Computed values

triiron aluminide in Fm-3m, no. 225, Sc-on-Al substitution, 1 out of 8
functional: GGA-PBEsol
average DOS within approximately ±0.4 eV of the Fermi level: 1.026 states/eV per atom
DOS spin polarization near EF: -20.30 %
total spin moment per cell: 46.03 μB
highest spin moment of any atom: 2.344 μB

MgY2S3 in P-3m1, no. 164, neutral Y interstitial, 24-site supercell, all Δμ = 0 relative to the elemental phases
functional: TM
remark: doubtful: it includes the strain energy of another functional's geometry
formation enthalpy: 4.28 eV

Hf4GaSnN2 in P-6m2, no. 187
functional: PET-OMAD-S (machine-learned potential)
bulk modulus K: 150 GPa

antimony triselenide in P2_1/m, no. 11, Br-on-Se substitution (site 3 of 3), 1 out of 24
functional: HSE06
remark: doubtful: the cells may differ in a second way, such as a distortion that only some of them made, so their differences needn't come from the stated change
calculated largest Eg near the Fermi energy: 0.944 eV
experiment: undoped Sb2Se3 (Pnma): band gap = 1.15 eV

Pd7Cu5, slab model of the (100) surface, ~7 Å thick ({10-10} of the parent hexagonal lattice), outermost Cu replaced by Ni
functional: MGGAC
workfunction: 4.91 eV

SrRhSn in P4/nmm, no. 129, (100) surface, 6.7 Å thick layer
functional: r²SCAN
surface energy γ: 0.73 J m-2

Sr4PSe2 in Cmcm, no. 63, S-on-P substitution, 1 out of 6
functional: r²SCAN
a-axis lattice constant: 4.333 Å
unit cell dimension b: 14.36 Å
cell parameter along the c axis: 14.73 Å
average distance from the dopant site to its 6 nearest neighbors: 3.168 Å
lattice volume change on a per-atom basis: -0.032 %

Si7C in I-42m, no. 121, B-on-C substitution, 1 out of 8
functional: HSE06
calculated largest Eg near the Fermi energy: 0.893 eV
calculated energy of the lowest unoccupied state relative to the highest occupied state: 0.000 eV

CsKAc2Cl8 in Imma, no. 74
functional: r²SCAN
V/N: 33.0 Å³/atom

Cu2HgSiSeTe3 in Cm, no. 8, (010) surface, 8.5 Å thick layer
functional: LDA
remark: doubtful: it includes the strain energy of another functional's geometry
surface energy γ: 0.57 J m-2

SrCaO2 in P4/mmm, no. 123
functional: GGA-PBEsol
calculated largest Eg near the Fermi energy: 3.232 eV
calculated energy of the lowest unoccupied state relative to the highest occupied state: 3.232 eV

ScHf3Zn8 in P3m1, no. 156, neutral antisite Sc on the Hf sublattice (next to 3 Hf, 1 Sc and 12 Zn), 36 atoms per supercell
functional: GGA-PBEsol
average DOS within approximately ±0.4 eV of the Fermi level: 0.865 states/eV per atom

Mn2FeGaN in P4/mmm, no. 123, vanadium-on-Mn substitution, 1 out of 12
functional: AM05
average DOS within approximately ±0.4 eV of the Fermi level: 0.912 states/eV per atom
DOS spin polarization near EF: -14.34 %
total spin moment per cell: 14.21 μB
highest spin moment of any atom: 1.318 μB

TaWMoP3 in P-6m2, no. 187, vanadium-on-Mo substitution, 1 out of 6
functional: GGA-PBEsol
average DOS within approximately ±0.4 eV of the Fermi level: 0.417 states/eV per atom

Y6AsBi4Sb in C2, no. 5
functional: SevenNet-l3i5 (machine-learned potential)
ΔEf: -1.03 eV/atom

Mg10SeSTe8 in C222
functional: HSE06
E_mix (ref. Mg5STe4 and Mg5SeTe4, both I-4m2): -0.152 meV/atom